{"compound": "gaseous Se(NEt2)(OH)", "system": "name: (diethylamido)(hydroxo)selenium", "method": "binary-encounter-Bethe (BEB) theory on G0W0 levels//ωB97X-D3(BJ)", "remark": "not checked against measurements", "total electron-impact ionization cross section at 70 eV [Å²]": 20.5, "total electron-impact ionization cross section at 100 eV [Å²]": 19.9, "total electron-impact ionization cross section at 200 eV [Å²]": 15.7, "total electron-impact ionization cross section at 500 eV [Å²]": 9.18, "total electron-impact ionization cross section at 1000 eV [Å²]": 5.55}
{"compound": "gaseous BMe2(NMe2)", "system": "name: (dimethylamino)dimethylborane", "method": "binary-encounter-Bethe (BEB) theory on G0W0 levels//ωB97X-D3(BJ)", "remark": "not checked against measurements", "total electron-impact ionization cross section at 70 eV [Å²]": 17.0, "total electron-impact ionization cross section at 100 eV [Å²]": 16.4, "total electron-impact ionization cross section at 200 eV [Å²]": 12.9, "total electron-impact ionization cross section at 500 eV [Å²]": 7.51, "total electron-impact ionization cross section at 1000 eV [Å²]": 4.54}
{"compound": "gaseous BH(NH2)", "system": "name: amidohydridoboron", "method": "binary-encounter-Bethe (BEB) theory on G0W0 levels//ωB97X-D3(BJ)", "remark": "not checked against measurements", "total electron-impact ionization cross section at 70 eV [Å²]": 5.26, "total electron-impact ionization cross section at 100 eV [Å²]": 5.06, "total electron-impact ionization cross section at 200 eV [Å²]": 3.96, "total electron-impact ionization cross section at 500 eV [Å²]": 2.30, "total electron-impact ionization cross section at 1000 eV [Å²]": 1.39}
{"compound": "gaseous CH2Cl", "system": "name: chloromethyl radical", "method": "binary-encounter-Bethe (BEB) theory on G0W0 levels//ωB97X-D3(BJ)", "remark": "not checked against measurements", "total electron-impact ionization cross section at 70 eV [Å²]": 6.29, "total electron-impact ionization cross section at 100 eV [Å²]": 6.04, "total electron-impact ionization cross section at 200 eV [Å²]": 4.68, "total electron-impact ionization cross section at 500 eV [Å²]": 2.69, "total electron-impact ionization cross section at 1000 eV [Å²]": 1.62}
{"compound": "gaseous RhCl(CO)3", "system": "name: tricarbonylchlororhodium", "method": "binary-encounter-Bethe (BEB) theory on G0W0 levels//ωB97X-D3(BJ)", "remark": "not checked against measurements", "total electron-impact ionization cross section at 70 eV [Å²]": 18.0, "total electron-impact ionization cross section at 100 eV [Å²]": 18.0, "total electron-impact ionization cross section at 200 eV [Å²]": 15.0, "total electron-impact ionization cross section at 500 eV [Å²]": 9.15, "total electron-impact ionization cross section at 1000 eV [Å²]": 5.64}
{"compound": "gaseous Si(iBu)Cl2", "system": "name: dichloro(isobutyl)silicon", "method": "binary-encounter-Bethe (BEB) theory on G0W0 levels//ωB97X-D3(BJ)", "remark": "not checked against measurements", "total electron-impact ionization cross section at 70 eV [Å²]": 21.6, "total electron-impact ionization cross section at 100 eV [Å²]": 20.7, "total electron-impact ionization cross section at 200 eV [Å²]": 16.0, "total electron-impact ionization cross section at 500 eV [Å²]": 9.14, "total electron-impact ionization cross section at 1000 eV [Å²]": 5.48}
{"compound": "gaseous RhI(CO)2", "system": "name: dicarbonyliodorhodium", "method": "binary-encounter-Bethe (BEB) theory on G0W0 levels//ωB97X-D3(BJ)", "remark": "not checked against measurements", "total electron-impact ionization cross section at 70 eV [Å²]": 17.2, "total electron-impact ionization cross section at 100 eV [Å²]": 16.7, "total electron-impact ionization cross section at 200 eV [Å²]": 13.5, "total electron-impact ionization cross section at 500 eV [Å²]": 8.05, "total electron-impact ionization cross section at 1000 eV [Å²]": 4.92}
{"compound": "gaseous Ni(PF3)3", "system": "name: tris(trifluorophosphine)nickel", "method": "binary-encounter-Bethe (BEB) theory on G0W0 levels//ωB97X-D3(BJ)", "remark": "not checked against measurements", "total electron-impact ionization cross section at 70 eV [Å²]": 20.3, "total electron-impact ionization cross section at 100 eV [Å²]": 21.7, "total electron-impact ionization cross section at 200 eV [Å²]": 20.2, "total electron-impact ionization cross section at 500 eV [Å²]": 13.6, "total electron-impact ionization cross section at 1000 eV [Å²]": 8.76}
{"compound": "gaseous GaFCl", "system": "name: chlorofluorogallium", "method": "binary-encounter-Bethe (BEB) theory on G0W0 levels//ωB97X-D3(BJ)", "remark": "not checked against measurements", "total electron-impact ionization cross section at 70 eV [Å²]": 7.26, "total electron-impact ionization cross section at 100 eV [Å²]": 7.28, "total electron-impact ionization cross section at 200 eV [Å²]": 6.20, "total electron-impact ionization cross section at 500 eV [Å²]": 3.99, "total electron-impact ionization cross section at 1000 eV [Å²]": 2.55}
{"compound": "gaseous As2", "system": "name: diarsenic", "method": "binary-encounter-Bethe (BEB) theory on G0W0 levels//ωB97X-D3(BJ)", "remark": "not checked against measurements", "total electron-impact ionization cross section at 70 eV [Å²]": 8.52, "total electron-impact ionization cross section at 100 eV [Å²]": 7.63, "total electron-impact ionization cross section at 200 eV [Å²]": 5.39, "total electron-impact ionization cross section at 500 eV [Å²]": 2.90, "total electron-impact ionization cross section at 1000 eV [Å²]": 1.69}
{"compound": "gaseous VO(OEt)3", "system": "name: triethoxooxovanadium", "method": "binary-encounter-Bethe (BEB) theory on Hartree-Fock orbitals with an ωB97M-V threshold", "remark": "not checked against measurements", "total electron-impact ionization cross section at 70 eV [Å²]": 23.3, "total electron-impact ionization cross section at 100 eV [Å²]": 23.5, "total electron-impact ionization cross section at 200 eV [Å²]": 19.7, "total electron-impact ionization cross section at 500 eV [Å²]": 12.0, "total electron-impact ionization cross section at 1000 eV [Å²]": 7.42}
{"compound": "gaseous WCl5(NEt2)", "system": "name: pentachloro(diethylamido)tungsten", "method": "binary-encounter-Bethe (BEB) theory on Hartree-Fock orbitals with an ωB97M-V threshold", "remark": "not checked against measurements", "total electron-impact ionization cross section at 70 eV [Å²]": 30.7, "total electron-impact ionization cross section at 100 eV [Å²]": 30.0, "total electron-impact ionization cross section at 200 eV [Å²]": 23.7, "total electron-impact ionization cross section at 500 eV [Å²]": 13.8, "total electron-impact ionization cross section at 1000 eV [Å²]": 8.37}
{"compound": "gaseous HNsBu2", "system": "name: di-sec-butylamine", "method": "binary-encounter-Bethe (BEB) theory on G0W0 levels//ωB97X-D3(BJ)", "remark": "not checked against measurements", "total electron-impact ionization cross section at 70 eV [Å²]": 26.3, "total electron-impact ionization cross section at 100 eV [Å²]": 25.5, "total electron-impact ionization cross section at 200 eV [Å²]": 20.1, "total electron-impact ionization cross section at 500 eV [Å²]": 11.7, "total electron-impact ionization cross section at 1000 eV [Å²]": 7.05}
{"compound": "gaseous ReOF", "system": "name: fluorooxorhenium", "method": "binary-encounter-Bethe (BEB) theory on G0W0 levels//ωB97X-D3(BJ)", "remark": "not checked against measurements", "total electron-impact ionization cross section at 70 eV [Å²]": 7.92, "total electron-impact ionization cross section at 100 eV [Å²]": 7.96, "total electron-impact ionization cross section at 200 eV [Å²]": 6.73, "total electron-impact ionization cross section at 500 eV [Å²]": 4.19, "total electron-impact ionization cross section at 1000 eV [Å²]": 2.60}
{"compound": "gaseous Si(OMe)2", "system": "name: dimethoxosilicon", "method": "binary-encounter-Bethe (BEB) theory on G0W0 levels//ωB97X-D3(BJ)", "remark": "not checked against measurements", "total electron-impact ionization cross section at 70 eV [Å²]": 12.6, "total electron-impact ionization cross section at 100 eV [Å²]": 12.4, "total electron-impact ionization cross section at 200 eV [Å²]": 10.0, "total electron-impact ionization cross section at 500 eV [Å²]": 5.95, "total electron-impact ionization cross section at 1000 eV [Å²]": 3.62}
{"compound": "gaseous BiF2", "system": "name: bismuth difluoride", "method": "binary-encounter-Bethe (BEB) theory on G0W0 levels//ωB97X-D3(BJ)", "remark": "not checked against measurements", "total electron-impact ionization cross section at 70 eV [Å²]": 6.51, "total electron-impact ionization cross section at 100 eV [Å²]": 6.56, "total electron-impact ionization cross section at 200 eV [Å²]": 5.55, "total electron-impact ionization cross section at 500 eV [Å²]": 3.45, "total electron-impact ionization cross section at 1000 eV [Å²]": 2.15}
{"compound": "gaseous YCl2(NHMe)", "system": "name: dichloro(methylamido)yttrium", "method": "binary-encounter-Bethe (BEB) theory on G0W0 levels//ωB97X-D3(BJ)", "remark": "not checked against measurements", "total electron-impact ionization cross section at 70 eV [Å²]": 17.3, "total electron-impact ionization cross section at 100 eV [Å²]": 16.6, "total electron-impact ionization cross section at 200 eV [Å²]": 12.9, "total electron-impact ionization cross section at 500 eV [Å²]": 7.44, "total electron-impact ionization cross section at 1000 eV [Å²]": 4.47}
{"compound": "gaseous In(NH2)3", "system": "name: triamidoindium", "method": "binary-encounter-Bethe (BEB) theory on G0W0 levels//ωB97X-D3(BJ)", "remark": "not checked against measurements", "total electron-impact ionization cross section at 70 eV [Å²]": 13.1, "total electron-impact ionization cross section at 100 eV [Å²]": 13.0, "total electron-impact ionization cross section at 200 eV [Å²]": 10.7, "total electron-impact ionization cross section at 500 eV [Å²]": 6.50, "total electron-impact ionization cross section at 1000 eV [Å²]": 4.01}
{"compound": "gaseous GeMe3(CH2Ph)", "system": "name: (benzyl)trimethylgermane", "method": "binary-encounter-Bethe (BEB) theory on G0W0 levels//ωB97X-D3(BJ)", "remark": "not checked against measurements", "total electron-impact ionization cross section at 70 eV [Å²]": 30.8, "total electron-impact ionization cross section at 100 eV [Å²]": 29.5, "total electron-impact ionization cross section at 200 eV [Å²]": 22.9, "total electron-impact ionization cross section at 500 eV [Å²]": 13.2, "total electron-impact ionization cross section at 1000 eV [Å²]": 7.92}
{"compound": "gaseous SnH3(iPr)", "system": "name: trihydrido(isopropyl)tin", "method": "binary-encounter-Bethe (BEB) theory on G0W0 levels//ωB97X-D3(BJ)", "remark": "not checked against measurements", "total electron-impact ionization cross section at 70 eV [Å²]": 14.4, "total electron-impact ionization cross section at 100 eV [Å²]": 13.6, "total electron-impact ionization cross section at 200 eV [Å²]": 10.3, "total electron-impact ionization cross section at 500 eV [Å²]": 5.85, "total electron-impact ionization cross section at 1000 eV [Å²]": 3.49}
{"compound": "gaseous Se(NH2)", "system": "name: amidoselenium", "method": "binary-encounter-Bethe (BEB) theory on G0W0 levels//ωB97X-D3(BJ)", "remark": "not checked against measurements", "total electron-impact ionization cross section at 70 eV [Å²]": 7.45, "total electron-impact ionization cross section at 100 eV [Å²]": 6.99, "total electron-impact ionization cross section at 200 eV [Å²]": 5.29, "total electron-impact ionization cross section at 500 eV [Å²]": 3.00, "total electron-impact ionization cross section at 1000 eV [Å²]": 1.79}
{"compound": "gaseous BMe2(NHtBu)", "system": "name: (tert-butylamino)dimethylborane", "method": "binary-encounter-Bethe (BEB) theory on G0W0 levels//ωB97X-D3(BJ)", "remark": "not checked against measurements", "total electron-impact ionization cross section at 70 eV [Å²]": 22.6, "total electron-impact ionization cross section at 100 eV [Å²]": 21.9, "total electron-impact ionization cross section at 200 eV [Å²]": 17.2, "total electron-impact ionization cross section at 500 eV [Å²]": 10.0, "total electron-impact ionization cross section at 1000 eV [Å²]": 6.05}
{"compound": "gaseous Al(NMe2)", "system": "name: (dimethylamido)aluminium", "method": "binary-encounter-Bethe (BEB) theory on G0W0 levels//ωB97X-D3(BJ)", "remark": "not checked against measurements", "total electron-impact ionization cross section at 70 eV [Å²]": 12.3, "total electron-impact ionization cross section at 100 eV [Å²]": 11.6, "total electron-impact ionization cross section at 200 eV [Å²]": 8.87, "total electron-impact ionization cross section at 500 eV [Å²]": 5.06, "total electron-impact ionization cross section at 1000 eV [Å²]": 3.03}
{"compound": "gaseous thd", "system": "name: the neutral radical of the 2,2,6,6-tetramethyl-3,5-heptanedionato ligand", "method": "binary-encounter-Bethe (BEB) theory on G0W0 levels//ωB97X-D3(BJ)", "remark": "not checked against measurements", "total electron-impact ionization cross section at 70 eV [Å²]": 31.7, "total electron-impact ionization cross section at 100 eV [Å²]": 31.2, "total electron-impact ionization cross section at 200 eV [Å²]": 25.1, "total electron-impact ionization cross section at 500 eV [Å²]": 14.9, "total electron-impact ionization cross section at 1000 eV [Å²]": 9.03}
{"compound": "gaseous SiF2(SMe)", "system": "name: difluoro(methanethiolato)silicon", "method": "binary-encounter-Bethe (BEB) theory on G0W0 levels//ωB97X-D3(BJ)", "remark": "not checked against measurements", "total electron-impact ionization cross section at 70 eV [Å²]": 11.4, "total electron-impact ionization cross section at 100 eV [Å²]": 11.3, "total electron-impact ionization cross section at 200 eV [Å²]": 9.22, "total electron-impact ionization cross section at 500 eV [Å²]": 5.56, "total electron-impact ionization cross section at 1000 eV [Å²]": 3.41}